crystal, symmetry, case, theory, remark, result
N vacancy decorated with 2 F atoms in the interfacial region of Si2N2O on Si(001), -, 0.2 Å on the silicon side of interface no. 1, HSE, one site in one model; one charge is only metastable; this method missed its lab check, transition level above valence band of Si (+3/+2) -0.04 eV
shorted capacitor of wurtzite Al0.67Sc0.33N (0001) on Pt(111) and under Zr-ended ZrN(111), -, "8 cation planes thick, ordered alloy with zigzag chains of the rarer cation, fcc Pt and rock-salt ZrN strained to fit the film, abrupt single-domain model, polarized away from the top interface, at the interface that the polarization points away from", r2SCAN+rVV10, not checked against measurements, areal density of contacts from the film's N to the electrode's Zr 10.9 per nm²; shortest length of contacts from the film's N to the electrode's Zr 2.11 Å; mean length of contacts from the film's N to the electrode's Zr 2.14 Å; areal density of contacts from the film's Sc to the electrode's Zr 10.9 per nm²; shortest length of contacts from the film's Sc to the electrode's Zr 3.25 Å; mean length of contacts from the film's Sc to the electrode's Zr 3.26 Å
organosilicate glass (SiCOH) with 25% of its bridges as Si-CH2-Si (Si32C16O48H32 model), -, "reaction Si-C + CH3OH → Si-OCH3 + H-C of one molecule with one Si-C bond, one bond selected for low E_TS, r = 1.86 Å, θ(Si–C–X) = 110°/110°/112°, nearest neighbors of attacked Si: 3 O and 1 C, of leaving C: 2 H and 2 Si", transition-state theory on r2SCAN+rVV10, not checked against measurements; the glass is a bond-switching model; no tunnelling or back reaction, "log10 of the prefactor in s⁻¹ (including the zero-point term, 900 °C) 13.0"
ZnSe (F-43m) with Br on 6.25% of the Se sites (1.4×10²¹ cm⁻³), -, "periodic array of neutral dopants, at the undoped r2SCAN lattice, no spin-orbit coupling", TASK on r2SCAN geometries, the same calculation in HSE06 missed its lab check; the sampled k-points may miss some valleys, rise of the absorption edge (undoped host with as many electrons in jellium) 1.284 eV; optical effective mass (undoped host with as many electrons in jellium) 0.426 m_e; unscreened plasma energy (undoped host with as many electrons in jellium) 2.11 eV
"amorphous multicomponent oxide with In, Ga and Zn cations in a mole ratio of 3:2:1", -, "O atom (bonded to 3 In and 1 Ga at 1.85 to 2.43 Å), defect-free, melt-quenched sample 6", r²SCAN, such values missed their lab check; a learned potential made the glass, quadrupole coupling C_Q of ¹⁷O -2.80 MHz; field-gradient asymmetry η 0.42
bare wurtzite ZnO(10-10), -, "Cl atom (bonded to 2 Zn of the surface) of reacted BCl3 (split into BCl2 (on O and Zn) and Cl (on Zn)), coverage 0.75 per nm²", PBEsol ΔSCF on r2SCAN+rVV10 geometries, "its lab check passed, but had no case like this; other products may be lower", "core-level Cl 2p3/2 binding energy (from the vacuum level of the adsorbate-free surface, calibrated to one measured line) 203.80 eV"
PtAl2, "Fm-3m, #225", bromine trapped by the aluminum vacancy, r2SCAN+rVV10 on rescaled r2SCAN geometries, "not checked against measurements; the lowest interstitial has a host atom off its site, which may take a high barrier to reach; in the undisturbed crystal it would dissolve less, bind to vacancies much more strongly and perhaps move faster", log10 of the vacancies per host atom needed to trap half of the Br (100 °C) -13.0; log10 of the vacancies per host atom needed to trap half of the Br (400 °C) -6.9; log10 of the vacancies per host atom needed to trap half of the Br (800 °C) -4.2
the fourth intermediate in the aqueous cleavage of the Si-Si bond of SiF3-Si(OH)3 (a cluster model of silicon) by F⁻, -, "3 further explicit waters, etchant at 1 mol/L, associative path; at this point: with the bond broken and a new group on the center", ωB97M-V/SMD//B3LYP-D4, -, intrinsic atomic orbital charge on the central Si 2.00 e; intrinsic atomic orbital charge on the leaving Si 0.81 e
InAlP2 (P-4m2) at a substitutional Sn doping level of 1.4×10²¹/cm³ (12.5% of Al positions), -, "ordered alloy, periodically repeated neutral dopants, lattice constants fixed at the undoped r2SCAN values, no SOC", LAK on r2SCAN geometries, not checked against measurements, energy of the conduction valley at 0.21 of the way from Γ to Z relative to the band edge (undoped host) 0.137 eV; change on doping in the energy of the conduction valley at 0.21 of the way from Γ to Z relative to the band edge -0.069 eV; energy of the conduction valley at R relative to the band edge (undoped host) 0.324 eV; change on doping in the energy of the conduction valley at R relative to the band edge 0.043 eV
"amorphous multicomponent oxide with In, Ga and Zn cations in a mole ratio of 2:1:2", -, "Zn atom (bonded to 4 O; 3.48 Å from the defect) at an O vacancy (charge +2; the missing O was bonded to 2 In and 1 Zn; nearest metals In at 1.7 Å, In at 2.4 Å, Zn at 2.8 Å, Ga at 3.1 Å and Zn at 3.5 Å)", LAK on r2SCAN geometries, such values missed their lab check; a learned potential made the glass, quadrupole coupling C_Q of ⁶⁷Zn -14.3 MHz
Ni2Si, "Pnma, #62", "K diffusion via vacancies, substitutional on the Ni site, paired with a Ni vacancy, b < a < c setting", r²SCAN, -, Bader charge of K (at the transition state) 0.51 e; magnetic moment of K (at the transition state) 0 μB; relaxation volume (at the transition state) 17.5 Å³; shortest K-Ni distance (at the transition state) 2.47 Å; shortest K-Si distance (at the transition state) 2.63 Å
NbN, "P-6m2, #187", oxygen trapped by the niobium vacancy, RPBE on rescaled r2SCAN geometries, not checked against measurements, log10 of the vacancies per host atom needed to trap half of the O (100 °C) -13.7; log10 of the vacancies per host atom needed to trap half of the O (400 °C) -8.0; log10 of the vacancies per host atom needed to trap half of the O (800 °C) -5.4
amorphous In-Ga mixed oxide with a molar In-to-Ga ratio of 1:5, -, "O atom (bonded to 1 In and 2 Ga; 3.75 Å from the defect) at an O vacancy with one H 3.0 Å away (charge -1; as H on metal; the missing O was bonded to 3 Ga; the metals nearest to the vacant site are Ga at 1.4 Å, Ga at 1.7 Å, Ga at 2.2 Å, Ga at 3.5 Å and Ga at 3.5 Å)", HSE06 on r2SCAN geometries, "such values missed their lab check; a learned potential made the glass; metals trap two of the electrons, and in HSE06 such forms are almost never as stable as charge +1; includes a lasting rearrangement of the glass", quadrupole coupling C_Q of ¹⁷O 5.55 MHz
RuSi, Pm-3m, "Ni migration by the vacancy mechanism, on Ru's site, paired with a vacancy of Ru", r²SCAN, this method missed its lab check; an upper bound, activation energy of diffusion at a fixed vacancy concentration 3.41 eV
the reactant complex of the gas-phase protolysis AlF3 + (CH3)3CNH2 → Al((CH3)3CNH)F2 + HF, -, singlet, ωB97X-D3(BJ), -, H-F distance (bond that the reaction forms) 2.68 Å; H-F Mayer bond order (bond that the reaction forms) 0.00
"Si0.5Ge0.5(100) with OH on the Si atom and H on the Ge atom of every dimer, alternating sides along the row", -, "band of the Si-O stretch of OH bonded to Si (mixed with the bend of OH bonded to Si; motion of the slab's own bonds; the lower in wavenumber of 2 such; 2 modes per cell) at the reacting site before the step O-H* + Hf(NMe2)4 → O-Hf(NMe2)3* + HNMe2, cell covering 1.2 square nanometres", GGA-PBEsol, "not checked against measurements; one random arrangement of the alloy; rough, from few k-points", "infrared intensity (per cell, summed over both in-plane directions) 290 km/mol"